Relaxed structures from a DFT study of these cases:
- a Ge dangling bond (backed by three Ge) with added Cl near the interface of GeO2 on Ge(001)
- a Ge dangling bond (backed by three Ge) near the interface of GeO2 on Ge(001)

They can include metastable forms and reference structures, such as a clean host or a free molecule. Learned potentials proposed many of the starting structures, and made any amorphous part.

A periodic cell (ClGe124H5O63), relaxed in r2SCAN:
193
Lattice="11.3532 0 0 0 11.3532 0 0.4811 -0.3806 28.5721" pbc="T T T"
O 8.307 1.918 0.026
O 4.901 5.068 0.144
O 5.919 0.491 0.646
O 3.149 2.915 0.813
O 8.592 8.254 0.757
H 11.154 5.457 1.063
Ge 9.778 9.486 1.305
Ge 7.296 1.347 1.367
Ge 1.941 1.743 1.407
Ge 1.901 7.339 1.37
Ge 4.283 4.102 1.502
Ge 10.182 4.39 1.555
Ge 7.454 7.142 1.616
Ge 3.713 9.091 1.551
Ge 3.011 11.241 2.647
Ge 0.131 8.389 2.713
Ge 8.643 11.178 2.699
Ge 0.171 2.783 2.784
Ge 5.935 2.821 2.781
Ge 2.929 5.614 2.818
Ge 5.732 8.378 2.821
Ge 8.714 5.625 3.024
Ge 4.486 1.287 4.114
Ge 10.088 1.273 4.116
Ge 1.52 9.897 4.135
Ge 1.538 4.194 4.247
Ge 7.179 9.862 4.179
Ge 7.246 4.185 4.311
Ge 4.399 6.938 4.281
Ge 10.168 7.051 4.31
Ge 3.023 2.723 5.548
Ge 5.838 -0.072 5.638
Ge 8.702 2.707 5.601
Ge 2.959 8.448 5.58
Ge 8.645 8.464 5.605
Ge 0.126 11.265 5.609
Ge 0.181 5.596 5.711
Ge 5.808 5.563 5.717
Ge 1.577 1.337 6.989
Ge 10.089 4.145 7.049
Ge 7.255 7.032 7.04
Ge 4.397 9.846 7.017
Ge 7.275 1.325 7.053
Ge 4.391 4.117 7.072
Ge 1.601 7.027 7.076
Ge 10.06 9.86 7.052
Ge 2.978 -0.084 8.415
Ge 0.177 2.741 8.448
Ge 8.661 5.589 8.43
Ge 8.669 -0.082 8.495
Ge 5.843 2.728 8.468
Ge 3.002 5.581 8.485
Ge 5.825 8.435 8.452
Ge 11.492 8.426 8.457
Ge 1.583 9.846 9.846
Ge 4.392 1.313 9.855
Ge 10.119 1.332 9.89
Ge 1.571 4.156 9.897
Ge 7.256 4.186 9.854
Ge 4.439 7.002 9.891
Ge 10.07 6.991 9.869
Ge 7.233 9.845 9.898
Ge 0.189 -0.113 11.285
Ge 5.772 -0.102 11.288
Ge 3.012 2.735 11.305
Ge 8.7 2.801 11.256
Ge 5.842 5.564 11.305
Ge 11.489 5.579 11.29
Ge 3.008 8.446 11.272
Ge 8.658 8.406 11.299
Ge 7.198 1.406 12.579
Ge 1.621 1.275 12.72
Ge 4.414 4.165 12.743
Ge 1.581 7.017 12.652
Ge 7.235 6.985 12.73
Ge 10.122 9.819 12.688
Ge 10.099 4.174 12.752
Ge 4.378 9.847 12.773
Ge 8.618 -0.026 13.888
Ge 5.846 2.733 14.146
Ge 11.567 2.7 14.091
Ge 2.96 5.611 14.098
Ge 5.782 8.382 14.15
Ge 11.576 8.397 14.136
Ge 8.677 5.617 14.17
Ge 2.987 -0.099 14.273
Ge 7.309 9.875 15.322
Ge 10.06 1.252 15.365
Ge 1.624 4.126 15.51
Ge 7.253 4.175 15.566
Ge 4.279 7.03 15.617
Ge 10.177 6.975 15.581
Ge 4.521 1.273 15.656
Ge 1.555 9.795 15.724
Ge 9.161 8.959 16.581
Ge 10.885 10.778 16.727
Ge 8.938 2.88 16.773
Ge 6.02 -0.218 16.916
Ge 3.339 3.039 16.927
Ge 11.347 5.268 16.909
Ge 5.639 5.466 16.889
O 10.091 4.091 17.31
Ge 2.962 8.42 17.26
O 4.484 4.268 17.534
H 6.909 0.636 17.817
O 6.402 6.432 18.179
O 8.395 8.857 18.192
O 10.784 0.178 18.348
O 8.457 2.143 18.318
H 0.566 5.612 18.263
O 2.56 2.434 18.399
Ge 4.707 9.719 18.408
O 2.082 7.437 18.524
O 10.677 7.513 19.31
O 3.945 11.046 19.299
O 6.742 3.886 19.556
O 1.109 9.757 19.639
Ge 9.199 8.411 19.676
O 5.505 8.723 19.652
Ge 8.249 3.003 19.816
Ge 6.368 7.205 19.753
Ge 0.964 8.019 19.753
Ge 11.078 10.805 19.902
Ge 2.628 2.938 20.071
O 9.636 3.996 20.157
O 3.859 4.149 20.307
O 1.132 3.744 20.43
O 7.97 7.463 20.455
O 9.731 9.852 20.529
Ge 5.521 4.389 20.728
O 5.656 6.118 20.94
Ge 3.976 0.202 20.957
O 11.512 0.743 20.955
O 2.875 1.544 21.09
O 8.054 1.886 21.144
Ge 10.971 3.902 21.276
O 5.612 0.667 21.362
O 1.295 7.6 21.413
O 10.907 5.455 22.023
O 3.501 10.228 21.978
Ge 6.597 1.889 22.118
O 5.907 3.502 22.189
Ge 11.244 1.118 22.64
O 10.709 2.776 22.576
O 5.699 8.415 22.61
Ge 0.49 6.729 22.713
O 10.053 0.027 23.237
Ge 4.441 9.487 23.246
O 3.364 2.925 23.559
O 10.551 7.579 23.576
O 1.289 1.011 23.685
O 7.02 1.503 23.748
O 1.794 6.2 23.749
O 7.774 6.475 23.691
Ge 6.173 7.196 23.809
H 3.939 3.571 23.986
O 4.754 6.129 23.989
O 3.276 8.585 24.196
O 5.066 10.808 24.215
Ge 3.223 6.866 24.531
Ge 2.103 2.28 24.573
Ge 9.319 6.783 24.567
O 7.996 10.348 24.646
Ge 6.621 0.081 24.674
Ge 9.582 -0.242 24.908
O 0.984 3.572 24.915
O 10.033 5.274 25.103
O 6.111 8.27 25.207
O 10.679 9.918 25.536
H 9.514 1.014 25.747
O 8.899 7.805 25.934
O 2.865 1.55 25.962
Ge 11.204 4.32 25.99
O 3.031 6.446 26.218
O 6.499 0.681 26.315
Ge 7.256 8.077 26.505
O 1.878 10.181 26.592
O 10.326 3.016 26.776
O 0.558 7.763 26.828
Ge 11.653 9.484 26.891
Ge 2.718 0.258 27.109
O 6.743 6.495 27.057
O 0.741 5.123 27.273
Ge 1.734 6.585 27.42
O 7.101 9.522 27.486
Ge 6.028 10.954 27.597
O 4.281 -0.236 27.695
O 7.962 4.1 27.826
Cl 4.488 8.306 27.991
Ge 9.385 3.168 28.257
Ge 6.968 5.423 28.414
O 10.906 9.9 28.428
O 1.736 0.821 28.452

A periodic cell (ClGe124H5O63), relaxed in HSE06:
193
Lattice="11.3532 0 0 0 11.3532 0 0.4811 -0.3806 28.5721" pbc="T T T"
O 8.291 1.938 0.06
O 4.922 5.036 0.174
O 5.92 0.479 0.629
O 8.587 8.263 0.795
O 3.151 2.896 0.853
H 11.171 5.452 1.074
Ge 9.778 9.485 1.335
Ge 7.277 1.335 1.375
Ge 1.94 1.73 1.431
Ge 1.895 7.325 1.386
Ge 4.281 4.086 1.524
Ge 10.189 4.388 1.563
Ge 7.455 7.139 1.629
Ge 3.704 9.078 1.59
Ge 0.125 8.376 2.731
Ge 3.003 11.228 2.674
Ge 8.632 11.175 2.714
Ge 0.166 2.773 2.795
Ge 5.923 2.801 2.801
Ge 2.924 5.603 2.83
Ge 5.729 8.364 2.842
Ge 8.713 5.615 3.032
Ge 4.478 1.272 4.135
Ge 10.082 1.265 4.126
Ge 1.511 9.882 4.15
Ge 7.173 9.854 4.193
Ge 1.534 4.182 4.258
Ge 7.244 4.171 4.317
Ge 4.393 6.924 4.293
Ge 10.163 7.039 4.324
Ge 3.017 2.711 5.558
Ge 8.699 2.697 5.609
Ge 2.954 8.437 5.588
Ge 8.639 8.455 5.612
Ge 0.117 11.253 5.618
Ge 5.804 5.548 5.724
Ge 0.177 5.585 5.72
Ge 5.833 11.269 5.653
Ge 1.57 1.326 6.994
Ge 7.25 7.02 7.042
Ge 4.39 9.833 7.025
Ge 7.271 1.316 7.059
Ge 4.386 4.104 7.078
Ge 10.084 4.135 7.056
Ge 1.597 7.016 7.083
Ge 10.053 9.849 7.059
Ge 2.971 -0.094 8.418
Ge 8.656 5.581 8.432
Ge 8.664 -0.093 8.5
Ge 0.172 2.729 8.451
Ge 5.839 2.717 8.472
Ge 2.998 5.569 8.488
Ge 5.822 8.423 8.453
Ge 11.486 8.415 8.46
Ge 1.576 9.836 9.846
Ge 4.386 1.302 9.856
Ge 10.115 1.322 9.891
Ge 1.567 4.144 9.897
Ge 7.251 4.177 9.854
Ge 4.435 6.991 9.889
Ge 10.065 6.982 9.87
Ge 7.228 9.833 9.899
Ge 5.766 -0.113 11.286
Ge 11.536 -0.124 11.283
Ge 3.007 2.724 11.304
Ge 8.696 2.792 11.252
Ge 5.836 5.555 11.302
Ge 11.485 5.569 11.286
Ge 3.005 8.437 11.267
Ge 8.654 8.399 11.299
Ge 7.194 1.396 12.57
Ge 1.579 7.007 12.643
Ge 1.616 1.262 12.715
Ge 4.409 4.156 12.739
Ge 10.095 4.164 12.746
Ge 7.228 6.977 12.724
Ge 10.117 9.811 12.687
Ge 4.372 9.837 12.768
Ge 8.613 -0.032 13.885
Ge 5.842 2.72 14.133
Ge 11.564 2.69 14.082
Ge 2.955 5.604 14.091
Ge 5.776 8.374 14.142
Ge 11.576 8.389 14.123
Ge 8.671 5.608 14.156
Ge 2.981 -0.111 14.265
Ge 7.301 9.869 15.313
Ge 10.055 1.25 15.36
Ge 1.618 4.117 15.499
Ge 7.248 4.165 15.547
Ge 4.514 1.264 15.64
Ge 4.275 7.025 15.608
Ge 10.174 6.969 15.558
Ge 1.55 9.782 15.713
Ge 9.163 8.954 16.557
Ge 10.884 10.773 16.714
Ge 8.93 2.88 16.764
Ge 6.01 -0.223 16.907
Ge 3.335 3.028 16.907
Ge 11.337 5.264 16.888
Ge 5.637 5.455 16.868
O 10.074 4.1 17.281
Ge 2.956 8.408 17.251
O 4.486 4.253 17.491
H 6.901 0.636 17.802
H 0.567 5.614 18.236
O 6.403 6.405 18.16
O 8.415 8.835 18.167
O 10.805 0.149 18.341
O 8.444 2.152 18.305
O 2.574 2.424 18.382
Ge 4.697 9.714 18.398
O 2.079 7.419 18.505
O 10.675 7.49 19.302
O 3.952 11.025 19.312
O 6.75 3.888 19.559
O 5.514 8.701 19.603
O 1.106 9.713 19.621
Ge 6.371 7.19 19.722
Ge 0.961 7.982 19.737
Ge 9.203 8.392 19.653
Ge 8.248 3 19.806
Ge 11.095 10.773 19.889
Ge 2.636 2.929 20.048
O 9.644 3.969 20.153
O 3.866 4.137 20.275
O 1.131 3.709 20.408
O 7.968 7.452 20.42
O 9.739 9.83 20.495
Ge 5.518 4.389 20.711
O 5.65 6.114 20.906
Ge 3.987 0.198 20.959
O 11.566 0.675 20.961
O 2.91 1.554 21.076
O 8.04 1.889 21.13
Ge 10.981 3.868 21.263
O 5.614 0.67 21.368
O 1.269 7.564 21.397
O 10.937 5.4 22.042
O 3.518 10.238 21.994
Ge 6.594 1.896 22.109
O 5.899 3.501 22.165
O 10.719 2.719 22.536
Ge 11.293 1.082 22.632
O 5.684 8.401 22.614
Ge 0.479 6.708 22.709
O 10.138 -0.029 23.251
Ge 4.45 9.487 23.256
O 3.375 2.966 23.606
O 10.522 7.534 23.561
O 1.334 1.033 23.675
O 7.009 1.522 23.74
O 7.749 6.449 23.685
O 1.784 6.229 23.757
Ge 6.155 7.177 23.799
H 3.946 3.607 24.039
O 4.731 6.128 23.993
O 3.289 8.588 24.204
O 5.096 10.798 24.213
Ge 3.212 6.876 24.54
Ge 2.109 2.301 24.588
Ge 9.291 6.75 24.556
O 8.007 10.383 24.623
Ge 6.632 0.103 24.669
Ge 9.6 -0.249 24.903
O 0.958 3.561 24.921
O 10.015 5.259 25.113
O 6.103 8.242 25.193
O 10.614 9.894 25.615
H 9.547 1.035 25.703
O 8.86 7.761 25.92
O 2.84 1.585 25.994
Ge 11.19 4.315 25.997
O 3.015 6.468 26.226
O 6.512 0.681 26.311
Ge 7.232 8.059 26.497
O 1.836 10.235 26.569
O 10.325 3.018 26.797
O 0.575 7.789 26.896
Ge 11.649 9.501 26.93
Ge 2.715 0.273 27.113
O 6.703 6.508 27.096
O 0.729 5.136 27.261
Ge 1.731 6.583 27.436
O 7.065 9.512 27.453
O 4.283 -0.25 27.643
Ge 6.025 10.955 27.582
O 7.989 4.134 27.832
Cl 4.461 8.32 28.032
Ge 9.381 3.171 28.27
Ge 6.964 5.42 28.427
O 1.756 0.804 28.477
O 10.934 9.904 28.48
